Calculated properties

formula  space group  method  result
cesium europium fluoride CsEuF₃  No. 62  DFT-r2SCAN  density 5.26 g/cm³; decomposition energy (negative if stable) 15 meV/atom; E_coh per atom 4.68 eV atom⁻¹; density of states at the Fermi energy 0.07 per eV per atom
SrCrTeO₆  No. 113  r2SCAN+U+rVV10  heat of formation -1.9 eV atom⁻¹